DFT results

Q: What does r²SCAN give for NiRh3Zn4 (P4/mmm)?
A: The E_f is -0.39 eV atom⁻¹.